First-principles data

BeSe in P63mc; HSE06; calculated E_g (direct): 5.10 eV [measured: BeSe (zincblende, F-43m): smallest direct gap 5.5 eV (direct gap at zone centre)]
K3Sc3PoSe5 in P21/m; HSE06; calculated E_g (direct): 1.15 eV; calculated electronic band gap E_g with SOC included: 0.74 eV
RbAl6Si2F27 in No. 155; HSE06; calculated E_g (direct): 9.43 eV
CuScTi2N4 in No. 164; HSE06; calculated E_g (direct): 2.07 eV